binary-encounter-Bethe (BEB) theory on G0W0 levels//ωB97X-D3(BJ) gives gaseous Mo(CO)2 (name: dicarbonylmolybdenum) (remark: not checked against measurements; a ground state's spin is unsure) a maximum total EI cross section of 13.7 Å² and a peak position of the electron-impact ionization cross section of 75 eV.
transition-state theory on r2SCAN+rVV10 predicts that a Re adatom on bare AlN(10-10) (remark: this method missed its lab check on barriers; assumes that the spin changes freely along the path; functionals disagree on its spin) has an adatom hop rate per path along the second-easiest diffusion direction at 25 °C of 9.9e-12 s⁻¹, an adatom hop rate per path along the second-easiest diffusion direction at 100 °C of 7.6e-07 s⁻¹, an adatom hop rate per path along the second-easiest diffusion direction at 250 °C of 0.29 s⁻¹ and an adatom hop rate per path along the second-easiest diffusion direction at 400 °C of 350 s⁻¹.
r2SCAN on HSE06 geometries gives F on O's site next to Zr on Si's site in alpha-quartz SiO2 (space group P3221) (charge 0, spin 1/2, about C1 symmetry, nucleus: F with 1 Si at 1.69 Å and 1 Zr at 2.24 Å, part of the defect, 2.24 Å from the atom with the most spin) (remark: this charge is never the stable one; in a test radical the isotropic part was over 25% off the all-electron value) an a_iso(¹⁹F) of 568 MHz and an anisotropic ¹⁹F hyperfine constant b (A∥ = a + 2b) of 126 MHz.
HSE06 on r2SCAN geometries gives a Zn atom (bonded to 5 O at 1.97 to 2.21 Å) in InGaZnO4 (amorphous, quench rate = 3 K/ps) (defect-free, quenched sample 6) (remark: such values missed their lab check; a learned potential made the glass) a nuclear quadrupole coupling constant C_Q of ⁶⁷Zn of 12.2 MHz.
r2SCAN on HSE06 geometries predicts that a substitutional chlorine impurity at the carbon site complexed with a substitutional gallium impurity at the silicon site in 4H-silicon carbide (space group P63mc, #186) (4H polytype, charge -1, spin 1/2, on the hexagonal site of C and the hexagonal site of Si, about C1 symmetry, nucleus: C with 4 Si at 1.87 to 1.90 Å, 4.38 Å from the atom with the most spin) (remark: in a test radical the isotropic part was over 25% off the all-electron value) has a ¹³C isotropic hyperfine parameter a_iso of 23.8 MHz and a dipolar ¹³C hyperfine coupling constant T (A∥ = a_iso + 2T) of 1.36 MHz.
HSE06 on r2SCAN geometries gives an In atom (with a share of the trapped electrons; neighbours O at 2.17, 2.18, 2.20, 2.37 and 2.37 Å; nearest metal In at 2.86 Å; 2.74 Å from the defect) at interstitial H (charge -1; as a hydroxyl; nearest metals Zn at 2.6 Å, Ga at 2.7 Å, In at 2.7 Å, In at 2.7 Å and Zn at 3.1 Å) in amorphous In-Ga-Zn oxide (In:Ga:Zn = 2:1:1) (remark: such values missed their lab check, which had only other elements; a learned potential made the glass; it may ionize in a larger cell; metals trap two of the electrons, and in HSE06 such forms are almost never as stable as charge +1) a ¹¹⁵In nuclear quadrupole coupling constant (C_Q) of 211 MHz and a quadrupolar asymmetry parameter ηQ of 0.73.
HSE06 on r2SCAN geometries gives an In atom (bonded to 5 O at 2.06 to 2.21 Å) in a-InZnO (In:Zn = 2:1) (defect-free, quenched sample 3) (remark: such values missed their lab check, which had only other elements; a learned potential made the glass; the sign means little, as η is near 1) a ¹¹⁵In nuclear quadrupole coupling constant (C_Q) of 110 MHz.
optB88-vdW on rev-vdW-DF2 geometries predicts that an ordered monolayer of the alcohol C12H26O (R-OH → RO* + ½ H2, R = dodecyl) on adsorbate-free Ir(111) surface (4.49 molecules per nm², 2 per cell) (remark: this kind of calculation missed its lab check; such changes were mostly too negative; noisy by about 0.05 eV) has a work function change upon coating of -1.44 eV.
HSE06-D3(BJ)//r2SCAN+rVV10 predicts that the reaction Al(acnac)2* + F* + Hacnac(g) → Al(acnac)3* + HF(g) (acnac = 4-iminopent-2-en-2-olate) at a top Al atom (originally bonded to 3 F and 3 O) on fluorinated α-Al2O3(0001), with 10.2 F per nm² (in a rebuilt form of the surface, 1.37 nm² cell) (remark: not checked against measurements; a state may be metastable; crowded by its periodic images; the surface has many rebuilt forms, and lower ones may exist) has a reaction energy of the ligand uptake step of 0.13 eV.
DFT-HSE06 predicts that substitutional beryllium complexed with substitutional beryllium in cubic diamond (carbon) (in its lowest form at each charge) has a defect level E(-1/-2) − Ev, hydrostatic strain with ΔV/V₀ = -1.5% of 1.824 eV, a defect level E(-1/-2) − Ev, hydrostatic strain with ΔV/V₀ = +1.5% of 1.755 eV, a thermodynamic transition level -1/-2 above the valence band edge for -2% biaxial strain on (001), in the most stable defect orientation of 1.805 eV, a thermodynamic transition level -1/-2 above the valence band edge for +2% biaxial strain on (001), in the most stable defect orientation of 1.514 eV, a Fermi level above EV at which the stable charge state changes between -1 and -2, for the lowest-energy defect orientation at -1% strain under uniaxial stress along [110] of 1.776 eV and a Fermi level above EV at which the stable charge state changes between -1 and -2, for the lowest-energy defect orientation at +1% strain under uniaxial stress along [110] of 1.750 eV.
RPBE//rev-vdW-DF2 predicts that the surface reaction AlF2_ads → AlF_ads + F_ads on single-crystal Pt(111) has a forward barrier Ea,fwd, referenced to the adsorbed reactant of 1.79 eV.
DFT-r2SCAN gives a substitutional manganese impurity at the gallium site complexed with a vacancy on the nitrogen sublattice in wurtzite gallium nitride (space group P63mc, #186) (net spin 4 μB at charge +1 and 5 μB at charge 0, in a metastable form at charge +1) (remark: from an extrapolated curve; such barriers missed their lab check, and real ones can be far lower) a height of the crossing point above the initial-state minimum in the configuration coordinate diagram, hole capture at q = 0 of 0.00 eV.
optB86b-vdW gives a bilayer of GaSe-type Ga2SSe (S-Ga-Ga-Se from the bottom) on HfS2 sliding from AbC AccA to AbC BaaB stacking (sites lettered from the bottom, anions in capitals, strained to a common lattice) (remark: not checked against measurements; sensitive to the choice of valence shells) an interlayer binding energy (in AbC AccA stacking) of 20.08 meV/Å², a sliding barrier per unit cell out of AbC AccA stacking of 18.28 meV per unit cell, a sliding barrier per area out of AbC AccA stacking of 1.586 meV Å⁻², a per-cell sliding energy barrier out of AbC BaaB stacking of 8.40 meV per unit cell and a theoretical interfacial shear strength for sliding out of AbC AccA stacking of 338 MPa.
DFT-r2SCAN predicts that Cd2La3As6 (space group C2/m, #12) (r2SCAN structure, axes b < c < a) has a resistivity-mean free path product ρλ in the constant-λ approximation (from the orientationally averaged conductivity) of 36.5 ×10⁻¹⁶ Ω m².
r2SCAN + harmonic transition-state theory gives diffusion of interstitial bromine in palladium (space group Fm-3m, #225) (remark: not checked against measurements; run without spin, though r2SCAN would give the crystal moments; the small cell strains the interstitial, raising its energy; the small cell strains the saddle, raising its energy; the barrier differs much at the rougher settings that chose the path; most of the impurity would be trapped at vacancies, so a measured diffusivity would be lower) a common logarithm of the diffusion constant in m² s⁻¹ at 100 °C of -11.6, a common logarithm of the diffusion constant in m² s⁻¹ at 400 °C of -9.0, a common logarithm of the diffusion constant in m² s⁻¹ at 800 °C of -7.8, an Arrhenius activation energy Ea of diffusion at 400 °C of 0.43 eV and a log10 D0 (D0 in m²/s, T = 400 °C) of -5.8.
DFT-r2SCAN predicts that an In atom (bonded to 5 O; to 4 O without the defect; 2.58 Å from the defect) at an O vacancy holding two H (charge +2; as one H on metal and a hydroxyl; the missing O was bonded to 1 In and 2 Ga; nearest metals Ga at 1.9 Å, In at 1.9 Å, Ga at 3.1 Å, Ga at 3.2 Å and Ga at 3.6 Å) in In-Ga-Zn oxide (amorphous, 2:3:1 metal atomic ratio) (remark: such values missed their lab check, which had only other elements; a learned potential made the glass; includes a lasting rearrangement of the glass) has a ¹¹⁵In nuclear quadrupole coupling constant (C_Q) of -224 MHz and a quadrupolar asymmetry parameter ηQ of 0.53.
DFT-r2SCAN predicts that an O atom (bonded to 3 Ga; 2.85 Å from the defect) at an O vacancy (charge 0; the missing O was bonded to 3 Ga; nearest metals Ga at 1.5 Å, Ga at 1.6 Å, Ga at 2.1 Å, Ga at 3.2 Å and Ga at 3.4 Å) in amorphous Ga2O3 (a-Ga2O3) (remark: such values missed their lab check; a learned potential made the glass) has a NQCC C_Q for ¹⁷O of 5.08 MHz and a quadrupolar asymmetry parameter ηQ of 0.60.
LAK on r2SCAN geometries predicts that an O atom (neighbours Ga at 1.84 Å (which has 3 O), Zn at 1.88 Å (3 O), Zn at 1.97 Å (4 O); 2.92 Å from the defect) at an O vacancy holding one H (charge 0; as H on metal; the missing O was bonded to 3 Ga; nearest metals Ga at 2.2 Å, Ga at 2.3 Å, Ga at 2.4 Å, Ga at 2.7 Å and Zn at 3.0 Å) in a-GaZnO (Ga:Zn = 2:1) (remark: not checked against measurements; a learned potential made the glass; this form is never the stable one in HSE06) has a one-third of the trace of the ¹⁷O hyperfine tensor of -66.0 MHz, a smallest-magnitude principal component of the oxygen-17 hyperfine interaction of -50.4 MHz, a ¹⁷O hyperfine tensor eigenvalue of second-largest magnitude of -50.7 MHz and a largest-magnitude ¹⁷O A-tensor principal component of -96.9 MHz.
r2SCAN-D4/SMD//B3LYP-D4 gives water-induced Hf–O bond scission in aqueous Hf(OH)3-OHf(OH)3 (a molecular model of HfO2) (1 further explicit water, in pure water, hydrolysis) (remark: this method missed its lab check; the metal has fewer neighbors than in many solids, so may react far more easily than its film; the metal may hold too few waters; ωB97M-V's barriers on metals are below measured ones; forms with a further bridge, which can be much lower, were left out) a maximum Gibbs energy rise from the reactants or any minimum to a later transition state at 25 °C of 41.9 kJ/mol and a log10(k_Eyring/s⁻¹) per bond at 25 °C in pure water of 5.4.
r2SCAN+rVV10 gives the etch step (*N)2(*NH)Si(NH2) + HF(g) + HF(g) → (*N)(*NH)SiF(NH2) + *NH + HF(g) (HF breaking the Si-N back bond (to *N), with a second HF as the proton's relay) on a-Si3N4 surface at coverages of 4.3 nm⁻² for NH2 and 4.3 nm⁻² for NH (at the Si that starts bonded to N at 1.71, N at 1.71, N at 1.81 and N at 1.85 Å, whose 1.81 Å bond breaks, 1.16 nm² cell) (remark: this method missed its lab check on barriers; a higher saddle may lie on the way; a proton is already shared or passed in the adsorbed state; its edge-sharing tetrahedra may be unusually reactive; one patch of a glass that a learned potential made; one site of one small amorphous model; the surface is metastable, as it has a lower form) an activation energy from the adsorbed state of 1.61 eV.
DD-PBE0 on HSE06 geometries predicts that a substitutional carbon impurity at the oxygen site complexed with a vacancy on the oxygen sublattice in ferroelectric orthorhombic hafnium oxide (charge +1, spin 1/2, on the O site with 4 Hf at a mean 2.18 Å and the O site with 4 Hf at a mean 2.18 Å, about C1 symmetry, nucleus: Hf with 6 O at 2.06 to 2.25 Å and 1 C at 2.32 Å, 2.32 Å from the atom with the most spin) (remark: this charge is never the stable one; the electron may be partly the host's own) has a site spin magnetisation (Voronoi-cell integration) of 0.043 electrons.
DFT-r2SCAN predicts that the recoil ejection of SiF from the surface of Cl-terminated Si(111) (initially one Cl per surface Si) with 0.9 Cl atoms per nm² replaced by F (kick along the outward normal to the group SiF as a whole, which has 3 Si-Si bonds to the surface and whose Si lies 2.07 Å below the highest atom, 1.15 nm² cell at 0 K) has an average Si-Si bond length to the surface before the kick of 2.35 Å, a r(Si–F) within the group, before the kick of 1.61 Å and a Q_Bader(group) before recoil of -0.08 e.
PBE0-D3(BJ)/SMD//B3LYP-D4 with no outer waters gives the aqueous conversion of [Ru(C10H12N2O8)(H2O)]²⁻ (octahedral, singlet, ligand bound by 2 amine N and 3 carboxyl O) to [Ru(C10H12N2O8)]²⁻ (octahedral, singlet, ligand bound by 2 amine N and 4 carboxyl O) (balanced by liquid water; ligand, in any protonation state: ethylenediaminetetraacetate) (remark: not checked against measurements) a change in standard Gibbs free energy at 25 °C of -9.8 kJ/mol.
DFT-r2SCAN predicts that Pd at the Σ7 (21-30)[0001] symmetric tilt grain boundary in hcp Ru (substituting for Ru 2.7 Å from the boundary plane, one solute atom per 0.61 nm²) (remark: this method missed its lab check) has an energy change on moving the solute from a substitutional site in bulk Ru to the segregation site of -0.36 eV.